Calculated properties

At the PET-OMat-S (machine-learned potential) level, a sheet of Nb₃SnSe₂S₆ (remark: doubtful: the cell and its end members may not have kept one structure) shows an alloy formation energy referenced to the corresponding Nb₃SnS₈ and Nb₃SnSe₈ sheets of -5.027 meV/atom.